First-principles data

- α-cristobalite SiO<sub>2</sub>(101) surface with 4.9 single silanol groups per nm², band of the O-H stretch of OH bonded to Hf (the higher in wavenumber of 2 such; one mode per cell) at the reacting site after the step Hf-O-H* + SiH(NMe2)3 → Hf-O-SiH(NMe2)2* + HNMe2 (earlier: HfCl4 binds at O-H and loses Cl as HCl, then H2O replaces the grafted group's Cl with OH, releasing HCl (three times)), lateral cell size 1.6 nm²: rev-vdW-DF2 (remark: such values missed their lab check in r2SCAN+rVV10; the product may have lower forms) harmonic wavenumber 3767 cm⁻¹
- H-passivated Si(100)-2×1 surface made up of H–Si–Si–H dimers, band of the skeletal bend at CH bonded to two C and Si (mixed with the skeletal bend at CH bonded to two C; the higher in wavenumber of 2 such; one mode per cell) at the reacting site after the step Si-H* + CoCp2 → Si-C5H5* + CoH(C5H5), lateral cell size 1.2 nm²: r2SCAN+rVV10 (remark: the product may have lower forms) harmonic wavenumber 843 cm⁻¹